First-principles data

We ran DD-PBE0 on HSE06 geometries on a Sc–Al defect pair (Sc_Hf–Al_Hf) in ordered Hf0.5Zr0.5O2 in Pc, #7 (polar orthorhombic phase, Hf and Zr in alternate (001) planes, charge -1, spin 1/2, about C1 symmetry, nucleus: Sc with 7 O at 2.04 to 2.58 Å, part of the defect, 2.58 Å from the atom with the most spin) (remark: transition-metal guests' couplings missed their lab check; this charge is never the stable one) and found that its ⁴⁵Sc isotropic hfc constant is -4.67 MHz and its b(⁴⁵Sc) (where A∥ = a + 2b) is 1.16 MHz.